compound	system	functional	remark	result
Mo-O bond breaking by HF2⁻(aq) in MoO3 modeled as a MoO2(OH)-OMoO2OH cluster	6 additional explicit waters, etchant concentration 1 mol L⁻¹, via initial coordination of the entering ligand to the metal, not the lowest route located	r²SCAN-D4/SMD//B3LYP-D4	this method missed its lab check; the metal has fewer neighbors than in many solids, so may react far more easily than its film; the metal may hold too few waters; ωB97M-V's barriers on metals are below measured ones; forms with a further bridge, which can be much lower, were left out	Gibbs free energy barrier at 25 °C (largest rise from the reactants or any preceding minimum) 38.5 kJ/mol
the aqueous oxidation of the Si-Si bond of Si(OH)3-Si(OH)3 (a cluster model of silicon) by H2O2	3 further explicit waters, etchant at 1 mol/L, multistep oxidation	ωB97M-V/C-PCM//B3LYP-D4	this method missed its lab check	Gibbs free energy barrier at 25 °C (largest rise from the reactants or any preceding minimum) 88.3 kJ/mol; decadic logarithm of the Eyring–Polanyi rate per bond in s⁻¹ at 25 °C with etchant at 1 mol dm⁻³ -2.7
the aqueous cleavage of the B-O bond of BF2-OSi(OH)3 (a cluster model of borosilicate glass) by H3PO4 with H3O⁺	3 further explicit waters, etchant at 1 mol/L, its parts already together, associative path	PBE0-D3(BJ)/SMD//B3LYP-D4	this method missed its lab check	Gibbs free energy barrier at 25 °C (largest rise from the reactants or any preceding minimum) 54.0 kJ/mol; log10 of the Eyring rate constant per bond (s⁻¹) at 25 °C and 1 M preassociated etchant 3.3
the aqueous cleavage of the Si-H bond of SiH2(SiH3)-H (a cluster model of silicon) by HF2⁻ with NH4⁺	3 further explicit waters, etchant at 1 mol/L, its parts already together, associative path	ωB97M-V/C-PCM//B3LYP-D4	this method missed its lab check	Gibbs free energy barrier at 25 °C (largest rise from the reactants or any preceding minimum) 78.6 kJ/mol; log10 of the Eyring rate constant per bond (s⁻¹) at 25 °C and 1 M preassociated etchant -1.0
H3PO4 etching of the Si–O bond of Si(CH3)2–O in the cyclic cluster Si(CH3)2O(SiH2O) modelling a low-k organosilicate, in aqueous solution	3 added explicit waters, c(etchant) = 1 mol/L, associative path instead of the lowest path located	ωB97M-V/C-PCM//B3LYP-D4	this method missed its lab check	Gibbs free energy barrier at 25 °C (largest rise from the reactants or any preceding minimum) 69.2 kJ/mol
reaction of HCl with GaCl2(H2O)–NHGa(OH)2(H2O) (model compound for GaN) that cleaves the Ga–N linkage in aqueous solution	3 extra explicit H2O, [preassociated etchant] = 1 M, via initial coordination of the entering group to the metal	ωB97M-V/SMD//B3LYP-D4	this method missed its lab check; the metal has fewer neighbors than in many solids, so may react far more easily than its film; the metal may hold too few waters; ωB97M-V's barriers on metals are below measured ones; forms with a further bridge, which can be much lower, were left out	Gibbs free energy barrier at 25 °C (largest rise from the reactants or any preceding minimum) 66.0 kJ/mol; log10 of the Eyring rate constant per bond (s⁻¹) at 25 °C and 1 M preassociated etchant 1.2
acidic H3O⁺-promoted hydrolysis of Ge(GeH3)2(OH)-GeH3 in water breaking the Ge-Ge bond (cluster model of Ge)	adduct-free direct pathway, 1 M etchant, 3 added explicit waters	LC-ωPBE-D3(BJ)/SMD//B3LYP-D4	this method missed its lab check; probably too high, as the hydronium must stay beside the bond; ωB97M-V's barriers for Ge and SiGe are far above those from measured etch rates	Gibbs free energy barrier at 25 °C (largest rise from the reactants or any preceding minimum) 179.9 kJ/mol; decadic logarithm of the Eyring–Polanyi rate per bond in s⁻¹ at 25 °C with etchant at 1 mol dm⁻³ -18.7
the aqueous cleavage of the Ge-Si bond of Ge(SiH3)(OH)2-SiH3 (a cluster model of SiGe) by water	4 further explicit waters, in pure water, associative path	LC-ωPBE-D3(BJ)/SMD//B3LYP-D4	this method missed its lab check; ωB97M-V's barriers for Ge and SiGe are far above those from measured etch rates	Gibbs free energy barrier at 25 °C (largest rise from the reactants or any preceding minimum) 163.7 kJ/mol; log10(k_Eyring/s⁻¹) per bond at 25 °C in pure water -15.9
aqueous cleavage of the Ge-Ge bond of Ge(OGeH3)(GeH3)2-GeH3 (a cluster model of germanium under its native oxide) by water	+3 explicit H2O, pure H2O, direct, no adduct, not the lowest path found	r²SCAN-D4/SMD//B3LYP-D4	this method missed its lab check; ωB97M-V's barriers for Ge and SiGe are far above those from measured etch rates	Gibbs free energy barrier at 25 °C (largest rise from the reactants or any preceding minimum) 142.3 kJ/mol
HF2⁻-mediated Si–N bond breaking in the Si(NH2)2(OH)-NHSiH3 cluster model of silicon nitride in water	with 1 additional explicit H₂O, etchant 1 mol/L, alternative associative mechanism, not the lowest-barrier path found	DLPNO-CCSD(T)/CBS//B3LYP-D4 plus ωB97M-V/SMD solvation	this method missed its lab check; with so few waters the barrier may be far off; ωB97M-V's Si-N barriers are far below those from measured etch rates	Gibbs free energy barrier at 25 °C (largest rise from the reactants or any preceding minimum) 75.5 kJ/mol
the aqueous cleavage of the Si-Si bond of SiHF-Si on an edge of a ten-atom cage cut from silicon and capped with H, as on a (100) face (a cluster model of silicon) by NH2O⁻	3 further explicit waters, etchant at 1 mol/L, associative path	PBE0-D3(BJ)/SMD//B3LYP-D4	this method missed its lab check; another path, with a much lower barrier, may be taken instead	Gibbs free energy barrier at 25 °C (largest rise from the reactants or any preceding minimum) 47.0 kJ/mol; decadic logarithm of the Eyring–Polanyi rate per bond in s⁻¹ at 25 °C with etchant at 1 mol dm⁻³ 4.6
aqueous cleavage of the Ge-Ge bond of Ge(OGeH3)3-GeH3 (a cluster model of germanium under its native oxide) by F⁻	associative attack at 1 molar etchant, with 3 more water molecules included explicitly	r²SCAN-D4/SMD//B3LYP-D4	this method missed its lab check; rough, as its top isn't a saddle; ωB97M-V's barriers for Ge and SiGe are far above those from measured etch rates	Gibbs free energy barrier at 25 °C (largest rise from the reactants or any preceding minimum) 133.0 kJ/mol; decadic logarithm of the Eyring–Polanyi rate per bond in s⁻¹ at 25 °C with etchant at 1 mol dm⁻³ -10.5
the aqueous cleavage of the Si-N bond of Si(CH3)(NH2)2-NHSiH3 (a cluster model of SiCN) by HF with HCl	3 further explicit waters, etchant at 1 mol/L, its parts already together, an alternative to the lowest path found, associative path	PBE0-D3(BJ)/SMD//B3LYP-D4	this method missed its lab check; ωB97M-V's Si-N barriers are far below those from measured etch rates	Gibbs free energy barrier at 25 °C (largest rise from the reactants or any preceding minimum) 47.5 kJ/mol
GeH(SiH3)(OH)-SiH3 + HO2⁻ reaction in aqueous solution (Ge–Si bond oxidation, SiGe cluster model)	stepwise oxidative pathway, 1 M etchant, 3 added explicit waters	ωB97M-V/SMD//B3LYP-D4	this method missed its lab check; ωB97M-V's barriers for Ge and SiGe are far above those from measured etch rates	Δ‡G at 25 °C (greatest increase from the reactants or any preceding local minimum, counting those off the path) 37.5 kJ/mol; decadic logarithm of the Eyring–Polanyi rate per bond in s⁻¹ at 25 °C with etchant at 1 mol dm⁻³ 6.2
aqueous-phase water attack that cleaves the Si-C bond of a low-k carbon-doped oxide model (the SiF3-CH3 cluster)	1 further explicit water, in pure water, associative path	r²SCAN-D4/SMD//B3LYP-D4	this method missed its lab check	Gibbs free energy barrier at 25 °C (largest rise from the reactants or any preceding minimum) 144.0 kJ/mol; log10(k_Eyring/s⁻¹) per bond at 25 °C in pure water -12.4
aqueous-phase water attack that cleaves the Si-O bond of a low-k carbon-doped oxide model (the Si(CH3)F2-OSiH3 cluster)	competing associative path, not the lowest found, 3 extra explicit waters, pure water	LC-ωPBE-D3(BJ)/SMD//B3LYP-D4	this method missed its lab check	Gibbs free energy barrier at 25 °C (largest rise from the reactants or any preceding minimum) 73.4 kJ/mol
reaction of HF with GeH(SiH3)2–OH (model compound for SiGe) that cleaves the Ge–O linkage in aqueous solution	associative attack at 1 molar etchant, with 3 more water molecules included explicitly	ωB97M-V/C-PCM//B3LYP-D4	this method missed its lab check	Gibbs free energy barrier at 25 °C (largest rise from the reactants or any preceding minimum) 68.1 kJ/mol; decadic logarithm of the Eyring–Polanyi rate per bond in s⁻¹ at 25 °C with etchant at 1 mol dm⁻³ 0.9
the aqueous cleavage of the In-O bond of In(OH)2(H2O)-OGa(OH)2(H2O) (a cluster model of an oxide of In, Ga, Zn or Sn, such as IGZO or ITO) by HCl	3 further explicit waters, etchant at 1 mol/L, its parts already together, a path on which the metal first binds the new group	ωB97M-V/C-PCM//B3LYP-D4	this method missed its lab check; the metal has fewer neighbors than in many solids, so may react far more easily than its film; the metal may hold too few waters; ωB97M-V's barriers on metals are below measured ones; forms with a further bridge, which can be much lower, were left out	Gibbs free energy barrier at 25 °C (largest rise from the reactants or any preceding minimum) 42.2 kJ/mol; log10 of the Eyring rate constant per bond (s⁻¹) at 25 °C and 1 M preassociated etchant 5.4
Si-Si bond scission by OH⁻(aq) in Si(OSiH3)(SiH3)2-SiH3 (a molecular model of Si under native oxide)	associative attack at 1 molar etchant, with 3 more water molecules included explicitly	LC-ωPBE-D3(BJ)/SMD//B3LYP-D4	this method missed its lab check	Gibbs free energy barrier at 25 °C (largest rise from the reactants or any preceding minimum) 41.8 kJ/mol; decadic logarithm of the Eyring–Polanyi rate per bond in s⁻¹ at 25 °C with etchant at 1 mol dm⁻³ 5.5
the aqueous cleavage of the Si-Si bond of Si(OH)3-Si(SiH3)(GeH3)2 (a cluster model of SiGe) by F⁻	3 further explicit waters, etchant at 1 mol/L, associative path	ωB97M-V/C-PCM//B3LYP-D4	this method missed its lab check	Gibbs free energy barrier at 25 °C (largest rise from the reactants or any preceding minimum) 42.1 kJ/mol; decadic logarithm of the Eyring–Polanyi rate per bond in s⁻¹ at 25 °C with etchant at 1 mol dm⁻³ 5.4
aqueous cleavage of the Al-O bond of [AlF2(H2O)3-OH2]⁺ by water	water exchange in pure water, 3 additional explicit water molecules	LC-ωPBE-D3(BJ)/SMD//B3LYP-D4	this method missed its lab check; ωB97M-V's barriers on metals are below measured ones	Gibbs free energy barrier at 25 °C (largest rise from the reactants or any preceding minimum) 37.7 kJ/mol; log10(k_Eyring/s⁻¹) per bond at 25 °C in pure water 6.2
the aqueous cleavage of the Si-O bond of Si(OSiH3)F2-OSiH3 (a cluster model of SiO2) by acid hydrolysis with H3O⁺	2 further explicit waters, etchant at 1 mol/L, associative path	ωB97M-V/C-PCM//B3LYP-D4	this method missed its lab check; a lower path may exist; probably too high, as the hydronium must stay beside the bond	Gibbs free energy barrier at 25 °C (largest rise from the reactants or any preceding minimum) 90.3 kJ/mol; decadic logarithm of the Eyring–Polanyi rate per bond in s⁻¹ at 25 °C with etchant at 1 mol dm⁻³ -3.0
the aqueous cleavage of the Sc-N bond of ScCl2(H2O)-NHSc(OH)2(H2O) (a cluster model of ScN) by OH⁻	3 further explicit waters, etchant at 1 mol/L, hydrolysis	ωB97M-V/C-PCM//B3LYP-D4	this method missed its lab check; the metal has fewer neighbors than in many solids, so may react far more easily than its film; the metal may hold too few waters; ωB97M-V's barriers on metals are below measured ones; forms with a further bridge, which can be much lower, were left out	Gibbs free energy barrier at 25 °C (largest rise from the reactants or any preceding minimum) 63.3 kJ/mol; decadic logarithm of the Eyring–Polanyi rate per bond in s⁻¹ at 25 °C with etchant at 1 mol dm⁻³ 1.7
reaction of the SiO2 model cluster Si(OH)F2-OSi(OH)3 with two molecules of HF in water that breaks the Si–O bond	3 extra explicit H2O, [preassociated etchant] = 1 M, associative mechanism	LC-ωPBE-D3(BJ)/SMD//B3LYP-D4	this method missed its lab check	Gibbs free energy barrier at 25 °C (largest rise from the reactants or any preceding minimum) 37.8 kJ/mol; log10 of the Eyring rate constant per bond (s⁻¹) at 25 °C and 1 M preassociated etchant 6.2
reaction of HF(aq) with the low-k SiOCH model cluster Si(OH)3-CH3 that cleaves the Si–C bond	no explicit water beyond the model, etchant concentration 1 mol·L⁻¹, associative mechanism	ωB97M-V/C-PCM//B3LYP-D4	this method missed its lab check	Gibbs free energy barrier at 25 °C (largest rise from the reactants or any preceding minimum) 163.4 kJ/mol; decadic logarithm of the Eyring–Polanyi rate per bond in s⁻¹ at 25 °C with etchant at 1 mol dm⁻³ -15.8
aqueous oxidation of the Si-Sb bond of Si(OH)3-SbH2 (a cluster model of antimony-doped silicon) by peracetic acid	3 further explicit waters, etchant at 1 mol/L, a third alternative to the lowest path found, multistep oxidation	ωB97M-V/SMD//B3LYP-D4	this method missed its lab check; rough, as a constrained structure stands in for a saddle	Gibbs free energy barrier at 25 °C (largest rise from the reactants or any preceding minimum) 92.8 kJ/mol
SiF3-NHSiH3 + H2O reaction in aqueous solution (Si–N cleavage, silicon nitride cluster model)	no further explicit waters, etchant at 1 mol/L, an alternative to the lowest path found, associative path	r²SCAN-D4/SMD//B3LYP-D4	this method missed its lab check; ωB97M-V's Si-N barriers are far below those from measured etch rates	Gibbs free energy barrier at 25 °C (largest rise from the reactants or any preceding minimum) 93.0 kJ/mol
wet-etch step in which aqueous F⁻ breaks the Ge-Si bond of the SiGe cluster model GeH2(SiH3)-SiH3	adduct-free direct pathway, 1 M etchant, 4 added explicit waters	LC-ωPBE-D3(BJ)/SMD//B3LYP-D4	this method missed its lab check; ωB97M-V's barriers for Ge and SiGe are far above those from measured etch rates	Gibbs free energy barrier at 25 °C (largest rise from the reactants or any preceding minimum) 183.6 kJ/mol; decadic logarithm of the Eyring–Polanyi rate per bond in s⁻¹ at 25 °C with etchant at 1 mol dm⁻³ -19.4
reaction WO2(OH)-OWO2OH + CH3COOH (aq, W-O cleavage, WO3 cluster model)	plus 3 explicit H2O, etchant conc. 1 M, route beginning with attachment of the incoming group to the metal	LC-ωPBE-D3(BJ)/SMD//B3LYP-D4	this method missed its lab check; the metal has fewer neighbors than in many solids, so may react far more easily than its film; the metal may hold too few waters; ωB97M-V's barriers on metals are below measured ones; forms with a further bridge, which can be much lower, were left out	Gibbs free energy barrier at 25 °C (largest rise from the reactants or any preceding minimum) 45.0 kJ/mol; decadic logarithm of the Eyring–Polanyi rate per bond in s⁻¹ at 25 °C with etchant at 1 mol dm⁻³ 4.9
the aqueous cleavage of the Si-N bond of Si(NH2)(OH)2-NH2 (a cluster model of silicon nitride) by HO2⁻ (keeping its O-O bond)	3 further explicit waters, etchant at 1 mol/L, a second alternative to the lowest path found, associative path	ωB97M-V/SMD//B3LYP-D4	this method missed its lab check; ωB97M-V's Si-N barriers are far below those from measured etch rates	Gibbs free energy barrier at 25 °C (largest rise from the reactants or any preceding minimum) 50.1 kJ/mol
Si(NH2)3-NH2 + H3O⁺ acid hydrolysis reaction in water (Si–N cleavage, silicon nitride cluster model)	associative attack at 1 molar etchant, with 4 more water molecules included explicitly	r²SCAN-D4/SMD//B3LYP-D4	this method missed its lab check; ωB97M-V's Si-N barriers are far below those from measured etch rates	Gibbs free energy barrier at 25 °C (largest rise from the reactants or any preceding minimum) 41.9 kJ/mol; decadic logarithm of the Eyring–Polanyi rate per bond in s⁻¹ at 25 °C with etchant at 1 mol dm⁻³ 5.5
Ge-O bond breaking by HF2⁻(aq) in GeO2 modeled as a Ge(OH)3-OGe(OH)3 cluster	1 extra explicit H2O, 1 M etchant, associative mechanism	ωB97M-V/SMD//B3LYP-D4	this method missed its lab check; with so few waters the barrier may be far off	Gibbs free energy barrier at 25 °C (largest rise from the reactants or any preceding minimum) 21.8 kJ/mol; decadic logarithm of the Eyring–Polanyi rate per bond in s⁻¹ at 25 °C with etchant at 1 mol dm⁻³ 9.0; log_10 of the second-order transition-state theory rate constant per bond in M⁻¹ s⁻¹ (25 °C, dilute limit) 9.6